{"formula": "CaCd2O3", "sg": "Cmcm", "xc": "DD-r2SCANH with spin-orbit coupling", "offset of the lowest direct gap above the band gap computed with DD-r²SCANH [eV]": 0.83}
{"formula": "BaFMnP", "sg": "P4/nmm", "xc": "HSE06 with independent particles", "HSE06 high-frequency dielectric constant in the independent-particle approximation": 6.00, "α_HSE06(248 nm) [per μm]": 73.68}
{"formula": "CHf₆N₂", "sg": "P3̄1m", "xc": "r2SCAN", "width of the spectral range with hyperbolic behavior [eV]": 0.00, "C*": 9, "color coordinate L*": 71, "a*": -4, "b* (yellowness/blueness)": 8, "minimum plasma frequency over polarization directions [eV]": 2.58}
{"formula": "BeGaON", "sg": "Pca21", "xc": "HSE06", "calculated minimum vertical gap between the valence and conduction bands [eV]": 4.85, "volumetric mass density [g/cc]": 4.97, "ΔE vs. competing phases [meV/atom]": 170}